Computed values

According to r2SCAN+rVV10, ordered Sc$_{0.125}$Al$_{0.875}$N in Cm, #8 has a magnetic moment of 0.0 μB/atom.
At the r2SCAN+rVV10 level, Y$_{2}$InSe in P6$_{3}$/mmc, #194 shows a magnetic moment of 0.0 μB/atom.
According to r2SCAN, Cu4Au3Al in P4/mmm has a magnetic moment of 0.0 μB/atom.
At the r2SCAN+U level, Ni$_{7}$MnTa$_{16}$O$_{48}$ in C2/m, #12 shows a magnetic moment of 0.0 μB/atom.
According to r2SCAN+D4, HfTaSe in P4/nmm has a magnetic moment of 0.0 μB/atom.
At the r2SCAN+rVV10 level, Sc3GeSe2 in Immm shows a magnetic moment of 0.0 μB/atom.
At the HSEsol level, Sr$_{16}$CaZn$_{7}$P$_{16}$ in P1, #1 shows a magnetic moment of 0.0 μB/atom.
At the r2SCAN level, hexagonal CeCo3Ga2 in P-62m, No. 189 shows a magnetic moment of 0.5 μB/atom.
According to r2SCAN, cubic YMn7O12 in Im-3, No. 204 has a magnetic moment of 1.4 μB/atom.
At the r2SCAN level, Ni$_{2}$SbTe in P$\bar{6}$m2, #187 shows a magnetic moment of 0.0 μB/atom.
At the r2SCAN+rVV10 level, La$_{2}$O(CN$_{2}$)$_{2}$ in C2/c, #15 shows a magnetic moment of 0.0 μB/atom.
At the r2SCAN level, Sr$_{2}$PtGa$_{3}$ in P$\bar{6}$m2, #187 shows a magnetic moment of 0.0 μB/atom.
At the r2SCAN level, rubidium chromate in Pnma, #62 shows a magnetic moment of 0.0 μB/atom.
At the r2SCAN level, Li$_{2}$Ni$_{3}$Sb$_{2}$ in R3m, #160 shows a magnetic moment of 0.0 μB/atom.
According to r2SCAN, GdHg$_{3}$ in P6$_{3}$/mmc, #194 has a magnetic moment of 0.0 μB/atom.
According to r2SCAN, CuHg$_{2}$AlTe$_{4}$ in I$\bar{4}$, #82 has a magnetic moment of 0.0 μB/atom.
According to r2SCAN, Ru4ZnP2 in Pnma has a magnetic moment of 0.0 μB/atom.
At the r2SCAN level, Mn$_{2}$Co$_{3}$Si in P6$_{3}$/mmc, #194 shows a magnetic moment of 2.1 μB/atom.
According to r2SCAN+rVV10, Hg$_{7}$Cd$_{8}$RuSe$_{8}$S$_{8}$ in P1, #1 has a magnetic moment of 0.0 μB/atom.
At the r2SCAN+rVV10 level, KBi$_{2}$CuS$_{4}$ in Cmc2$_{1}$, #36 shows a magnetic moment of 0.0 μB/atom.
According to r2SCAN, LiPd2Cu in P4/mmm has a magnetic moment of 0.0 μB/atom.
According to r2SCAN, PtCu$_{6}$ in R$\bar{3}$m, #166 has a magnetic moment of 0.0 μB/atom.
At the optB88-vdW level, OsMo$_{7}$Se$_{16}$ in Cm, #8 shows a magnetic moment of 0.0 μB/atom.
According to r2SCAN, CsYCdTe$_{3}$ in Cmcm, #63 has a magnetic moment of 0.0 μB/atom.
At the r2SCAN level, CoGa$_{4}$ in Im$\bar{3}$m, #229 shows a magnetic moment of 0.2 μB/atom.
According to r2SCAN, YPdSi in Pmmn, #59 has a magnetic moment of 0.0 μB/atom.
According to HSE06, TmAgW$_{2}$O$_{8}$ in P2/c, #13 (remark: 4f moments left out) has a magnetic moment of 0.0 μB/atom.
At the r2SCAN level, MnAu$_{2}$ in I4/mmm, #139 (remark: the magnetic order is undecided) shows a magnetic moment of 1.4 μB/atom. Experiment gives it a saturation moment per atom of 1.16 μB (in a saturating field, field-induced ferromagnetic state, above 20 kOe).
According to r2SCAN+rVV10, BaPd$_{3}$Sn in Imma, #74 has a magnetic moment of 0.0 μB/atom.
At the r2SCANh level, Sr$_{24}$VW$_{7}$O$_{48}$ in P$\bar{1}$, #2 (remark: the magnetic order is undecided) shows a magnetic moment of 0.0 μB/atom.
At the r2SCAN level, Li$_{3}$Ga$_{7}$ in R$\bar{3}$m, #166 shows a magnetic moment of 0.0 μB/atom.
According to r2SCAN, TiNb$_{2}$C$_{3}$ in Immm, #71 has a magnetic moment of 0.0 μB/atom.